Computed values

Experiment gives Si (adamantine, Fd-3m) a band gap of 1.12 eV (300 K). Within HSE06 hybrid DFT, tetragonal Si (silicon) [No. 96] is found to have a calculated band gap of 1.76 eV.
Within GLLB-SC, monoclinic Ga$_{3}$AlP$_{2}$As$_{2}$ [No. 6] is found to have a calculated band gap of 1.62 eV.
Within HSE06 hybrid DFT, trigonal SnSi$_{5}$C$_{6}$ [No. 157] is found to have a calculated band gap of 3.33 eV.
monoclinic LiSbSe$_{2}$(010) [No. 11] (17.2 Å thick film) was studied in DFT (PBE), where its calculated band gap equals 0.33 eV.
A film, in (10$\bar{1}$0) orientation, of PtTe (~7 Å thick) was studied in DFT (PBE), where its calculated band gap equals 0.00 eV.
Within DFT (PBEsol), orthorhombic GaAl$_{2}$As$_{3}$(001) [No. 71] (16.8 Å thick film) is found to have a calculated band gap of 0.00 eV.
Within r2SCAN meta-GGA, orthorhombic NbWTi2O8(001) surface [Immm, orthorhombic] (t_film = 3.4 Å) is found to have a calculated band gap of 0.00 eV.
hexagonal ZrNb$_{2}$ [No. 187] was studied in optB88-vdW, where its calculated band gap equals 0.00 eV.